First-principles data

CaCu2GeTe4 in I-42m, No. 121 by DFT (r2SCAN) -> minimum optical phonon frequency ω_min at the Γ point (imaginary modes negative) 27.87 1/cm
Ruddlesden-Popper Pb3Ba4O10 by SOGGA -> density of electronic states g(E) within roughly 0.4 eV on either side of the Fermi level 0.463 states/eV per atom
BAlIn2N3P in Amm2, No. 38 by MGGAC (remark: doubtful) -> harmonic mean of the directional hole effective masses 0.557 mₑ
MoHfC in P31m, No. 157 by HSE12 -> density of electronic states g(E) within roughly 0.2 eV on either side of the Fermi level 0.345 states/eV per atom
KNa2LaI6 in R3 by DFT (PBEsol) -> incompressibility 12 GPa
fluorite-type cobalt disilicide, biaxially strained by +1% in the (110) plane by SCAN+rVV10 -> density of electronic states g(E) within roughly 0.2 eV on either side of the Fermi level 0.326 states/eV per atom, average vF 7.780 10⁵ m/s, energy difference ΔE with respect to the unstrained lattice 2.333 meV/atom, half-trace of the in-plane stress tensor (compression negative) 2.763 GPa
Sr2AuSb in Amm2 by GAM (remark: doubtful: it relaxed to a cell whose proportions differ from the given one's by over 8%) -> Debye temperature (elastic) 147.9 K
ordered In0.5Ga0.5Se0.75Te0.25 in Cm, No. 8, biaxially strained by +2% in the (100) plane by DFT (LDA) -> energy difference ΔE with respect to the unstrained lattice 5.606 meV/atom, half-trace of the in-plane stress tensor (compression negative) 1.608 GPa
InGaSeS in Pm by DFT (PBEsol) (remark: doubtful) -> average high-frequency dielectric constant 9.053, long-wavelength index of refraction (isotropic average) 3.009
CuRu in Pmma, No. 51 by HSE12 (remark: without LO-TO splitting) -> top zone-centre optical mode 264 1/cm
BaPbWO6 in P312 by r2SCAN+rVV10 -> E_form -2.16 eV/atom
CaN2Cl2 in C2/m, No. 12, (001) in-plane biaxial strain of +2.4%, no out-of-plane cell relaxation by evGW@r2SCAN -> computed energy band gap 10.82 eV